With PBEsol+D3, we obtain for In2TeSe (No. 160) a bulk modulus K of 32 GPa.
With DFT (PBEsol), we obtain for GaIn2Sc2N5 (No. 160) a bulk modulus K of 200 GPa.
Calculations on Y2Ag3Pt3P2 (Fmm2) with PET-MAD-S 1.6 (machine-learned potential) yield a bulk modulus K of 107 GPa.
With PET-OMAD-S (machine-learned potential), we obtain for PbAg2BeS4 (No. 82) a bulk modulus K of 62 GPa.